Calculated properties

formula  space group  functional  result
BaLa₃Te₄  R3̄m  r2SCAN+rVV10  calculated band gap 0.00 eV
Ca2MoO4  Pbca  HSE06, of the electrons alone, at long wavelengths  birefringence 0.147; refractive index 2.132